Within DFT-PBEsol, HfPo [F4̄3m, no. 216] is found to have an electronic density of states near the Fermi level (within about 0.2 eV) of 1.918 states/eV per atom and an energy relative to the NiAs-type phase of 923.6 meV/atom.

CrPd₂Ag [P4/mmm, no. 123] (P = 8 GPa) was studied in rVV10, where its electronic density of states near the Fermi level (within about 0.2 eV) equals 0.769 states/eV per atom, its mean magnitude of the group velocity on the Fermi surface equals 3.263 10⁵ m/s, its spin polarisation in the vicinity of the Fermi level equals 70.99 %, its maximum local spin moment equals 3.266 Bohr magnetons, its magnetocrystalline anisotropy per atom (positive favours an easy axis over an easy plane) equals 0.017 meV/atom and its E_MCA/V (easy axis positive) equals 0.182 MJ/m³.